First-principles data

compound  space group  case  method  result  measured
10H-SiC  P3m1  at 15 GPa  PBE  CBM effective mass 0.47 m0  SiC (phase not stated) at ambient pressure: electron mass 0.6 m_e
NbSe2Te2Y  No. 187  under 8 GPa  optB88-vdW  density of states N(E) averaged over approximately EF ± 0.2 eV 0.925 states/eV per atom  -
AlAs6GaY4  No. 156  -  r2SCAN  mh* (harmonic average over directions) 0.256 m0  -
CCrNTi  No. 8  (001)-plane biaxial strain: +1%  PBEsol  length of lattice vector a 5.112 angstrom; b lattice parameter 3.020 angstrom; lattice constant c 5.024 angstrom; crystallographic density Dx 5.745 g/cc; mean nearest-neighbour (NN) spacing 2.063 angstrom; shortest Cr–X distance (X in the first shell) 2.035 angstrom  -